Simulation summary

| Crystal | System | Functional | net magnetization [Bohr magnetons per atom] |
|---|---|---|---|
| titanium(II) selenide | (100) slab, approx. thickness 10 Å, B instead of the outermost Se | GGA-PBEsol | 0.08 |